| Compound | Case | Method | Remark | BE(Pt 4f7/2) relative to the Fermi edge with single-line experimental calibration [eV] | Pt 4f7/2 chemical shift referenced to the substrate's own Pt 4f7/2 line [eV] |
|---|---|---|---|---|---|
| pristine Pt(111) | surface Pt atom (bonded to H and 9 Pt, and to Si of the adsorbate; 0.1 Å above the adsorbate-free surface's top heavy atom; one of 2 alike) beside reacted SiH4 (split into SiH (on Pt) and 3 × H (on Pt)), coverage 0.94 × 10¹⁴ cm⁻² | RPBE ΔSCF on r2SCAN+rVV10 geometries | its lab check passed, but had no case like this; other products may be lower | 71.53 | 0.47 |